First-principles data

Calculations on the gas-phase dissociative electron attachment e⁻ + MoCp(CO)(NO) → MoCp(NO)⁻ + CO with PBE0-D3(BJ)//ωB97X-D3(BJ) (remark: not checked against measurements; the double hybrid and the other functionals disagree) yield an Eth (thermochemical, 0 K) of 0.89 eV.